First-principles data

crystal & case & theory & remark & result \\
\hline
SiGe etching by aqueous OH⁻ plus N(CH3)4⁺ (cluster SiH3-GeH3, Si-Ge bond broken) & 3 further explicit waters, etchant at 1 mol/L, its parts already together, associative path & ωB97M-V/SMD//B3LYP-D4 & this method missed its lab check; no saddle was found, so a constrained structure stands in for it & ΔE(TS2, Si–Ge cleavage) relative to separated reactants -38.8 kJ mol⁻¹ \\
Zr-O bond-breaking reaction in wet etching of Zr silicate by aqueous HCl (cluster model Zr(OH)3-OSi(OH)3) & 3 further explicit waters, etchant at 1 mol/L, its parts already together, a path on which the metal first binds the new group & ωB97M-V/SMD//B3LYP-D4 & this method missed its lab check; includes the metal's uptake of water; the metal may hold too few waters; forms with a further bridge, which can be much lower, were left out & electronic energy of TS2 (2 H transfers) relative to the separated reactants -103.3 kJ mol⁻¹ \\